Computed values

crystal; system; functional; remark; harm. freq. [cm^-1]
amorphous SiO2 with a surface OH density of 4.1 nm⁻²; band of the O-H stretch of weakly hydrogen-bonded OH bonded to Si (one mode per cell) at the reacting site after the step O-H* + O-MoOCl3* → (O)2MoOCl2* + HCl (earlier: MoOCl4 binds at O-H and loses Cl as HCl), 1.5 nm² cell; DFT (PBEsol); "such values missed their lab check in r2SCAN+rVV10; one small patch, and a learned potential made the glass; another conformer than in r2SCAN+rVV10; the product may have lower forms"; 3327